Calculated properties

When DyGaO₃ in P6₃cm is calculated with hybrid DFT (HSE06) (remark: 4f levels left out), the calculated lowest direct bandgap is 4.75 eV.
We ran DFT (r2SCAN) on the (012) surface of MgMnO4 in P-1 and found that its work function Φ is 6.66 eV.
We ran hybrid DFT (HSE06) on ordered K₀.₇₅Li₀.₂₅Si in P2₁3 and found that its signed distance to the hull of all other phases (positive above) is 31 meV/atom.
When Sc₃ZrP₄ in Pm-3m is calculated with r²SCAN+rVV10, the shear modulus is 80 GPa and the elastic modulus is 195 GPa.
When CsRbZn₈Sb₂Te₆O₃₂ in P-1 is calculated with DFT (r2SCAN), the magnetic moment is 0.00 μ_B/atom.
We ran r²SCAN+U on AlWO₄ in P2₁/c and found that its αV/3 (r2SCAN+U, full QHA, 300 K) is 4.2 ppm/°C and its fraction of the positive contribution to thermal expansion canceled by modes with negative Grüneisen parameters at 300 K (r2SCAN+U) is 0.00 %.
We ran rev-vdW-DF2 on Cs₂Rb₂PdTe₂Cl₂ in Cmmm and found that its theoretical density is 4.63 g/cm^3.
When a (001)-oriented RaRhAl₄ surface in Pmma is calculated with DFT (r2SCAN), the E_surf is 0.62 J m-2.
We ran band alignment in G0W0 (on r²SCAN's bands) on a (0001)-oriented TlSbO₃ surface in R-3 and found that its G0W0 ionization potential of the most stable surface is 6.50 eV and its electron affinity from one-shot GW is 2.44 eV.
We ran a fit to the RPA's screening (on r²SCAN's bands) on ZnGa2SiAs4 in I-42m and found that its range-separation parameter is 1.21 Å⁻¹.
We ran DFT (r2SCAN) on Cs2Zr27Bi18N18 in P3m1 and found that its theoretical density is 7.63 g/cm^3, its signed distance to the hull of all other phases (positive above) is 70 meV/atom, its atomisation energy per atom is 5.53 eV per atom and its density of states at the Fermi level is 0.34 per eV per atom.
When BaHfZrOs₃PtAl₂ in Pmmn is calculated with DFT (PBEsol), the theoretical density is 11.85 g/cm^3, the signed distance to the hull of all other phases (positive above) is 54 meV/atom and the density of states at the Fermi level is 0.34 per eV per atom.
We ran r²SCAN+rVV10 on CdIn6SnP8 in F-43m and found that its area-weighted mean surface energy from the Wulff construction is 0.82 J m-2, its proportion of the equilibrium particle surface occupied by the dominant facet type is 91 %, its flatness of the equilibrium crystal shape is 1, its degree of elongation of the equilibrium particle shape is 1, its sphericity of the Wulff shape is 0.92 and its formation energy at a particle size of 5 nm is -0.110 eV per atom.
We ran DFT (r2SCAN) on SrY₄Si₃O₁₃ in P-3 and found that its theoretical density is 4.66 g/cm^3, its signed distance to the hull of all other phases (positive above) is -7 meV/atom and its atomisation energy per atom is 6.87 eV per atom.
When ScSiS₃ in C2/m is calculated with G₀W₀@r²SCAN, the smallest direct bandgap in single-shot GW (G₀W₀) with spin–orbit effects is 2.66 eV and the smallest vertical gap minus band gap by single-shot GW including spin-orbit effects is 0.09 eV.
We ran DFT (r2SCAN) on ScHf₈TiN₁₂ in C2/m and found that its ΔEf is -1.90 eV per atom.
When BiVWO7 in P-1 is calculated with r²SCAN+rVV10, the shear modulus is 48 GPa and the elastic modulus is 118 GPa.
When NaBC in P-6m2 is calculated with hybrid DFT (HSE06), the calculated lowest direct bandgap is 1.80 eV.
When Li₃Ni₂ in R-3m is calculated with DFT (PBEsol), the volume per atom is 12.1 Å^3/atom.
We ran DFT (r2SCAN) on the (001) surface of Fe2Pd5Pt2 in C2/m and found that its E_surf is 1.31 J m-2.
When a (22-1)-oriented Ra₃SnSi₃Se surface in C2/m is calculated with r²SCAN+rVV10, the VBM depth below vacuum is 3.16 eV.
We ran hybrid DFT (HSE06) on Ca3MoO6 in P21/c and found that its calculated band gap Eg is 3.80 eV.
We ran r²SCAN+rVV10 on In2P2O7 in P21/c and found that its theoretical density is 4.24 g/cm^3, its signed distance to the hull of all other phases (positive above) is 54 meV/atom and its atomisation energy per atom is 5.10 eV per atom.
We ran DFT (r2SCAN) on Pt₂Si₃ in P2₁/c and found that its incompressibility is 167 GPa.
We ran r²SCAN+rVV10 on Y5Rh2Te2 in Cmce and found that its volume per atom is 25.8 Å^3/atom.
When an interstitial Ru atom (Ruᵢ) in Ca₃Al₂Ge₃O₁₂ in Ia-3d is calculated with r²SCAN, against HSE06's band edges, the donor depth below Ec is 1.70 eV and the deepest defect transition level, from the nearer of the VBM and CBM is 2.61 eV.
We ran DFT (r2SCAN) on Ni₂Pt in P2/m and found that its site magnetic moment (max.) is 1.01 Bohr magnetons, its saturation magnetisation μ_0M_s is 0.65 T, its abs((N_↑ − N_↓)/(N_↑ + N_↓)) at EF is 57 % and its energy advantage of parallel spin alignment over the best alternative arrangement is 10 meV per magnetic atom.
We ran r²SCAN+D4 on Bi₆NbO₈Cl₇ in P2₁/m and found that its incompressibility is 48 GPa.
When KLa₃Eu₂ in P-3m1 is calculated with r²SCAN+rVV10, the volume per atom is 42.0 Å^3/atom.
When a (112)-oriented HfGa₂Al surface in I4/mmm is calculated with DFT (r2SCAN), the work function Φ is 4.00 eV.
We ran DFT (r2SCAN) on a (112)-oriented CaPtGa₂ surface in Cmcm and found that its E_surf is 1.03 J m-2.
We ran r²SCAN+rVV10 on Ca₁₆Si₃Sb₂Te₇ in P1 and found that its volume per atom is 29.1 Å^3/atom.